{"compound": "gamma-InSe", "space_group": "R3m", "system": "Bi on Se's site, on the 3a site with 3 In neighbours at a mean 2.65 Å", "method": "r2SCAN+rVV10", "Q_Bader(Bi), q = 0 [e]": -0.13, "Q_Bader(Bi), q = -1 [e]": -0.17}
{"compound": "unpassivated clean AlAs(110) surface", "system": "reaction Bi (adatom) + As (top layer) → Bi (top layer) + As (adatom) (incorporation of an adatom), 1.36 nm² surface cell", "method": "r2SCAN+rVV10", "Bader charge of the Bi adatom [e]": -0.16, "q_Bader(Bi, top layer) [e]": -0.31}
{"compound": "Si2CN4", "space_group": "Aea2", "system": "Bi_Si defect", "method": "r2SCAN", "Q_Bader(Bi), q = +1 [e]": 2.05, "Q_Bader(Bi), q = -1 [e]": 1.74, "Q_Bader(Bi), q = -2 [e]": 1.21, "Q_Bader(Bi), q = -3 [e]": 0.61}
{"compound": "wurtzite BeO", "space_group": "P63mc", "system": "Bi_Be defect", "method": "r2SCAN", "Q_Bader(Bi), q = -3 [e]": -0.54, "Q_Bader(Bi), q = -4 [e]": -1.14, "Q_Bader(Bi), q = -5 [e]": -1.77}
{"compound": "zinc-blende AlP", "system": "Bi_P defect", "method": "r2SCAN", "Q_Bader(Bi), q = 0 [e]": -1.85}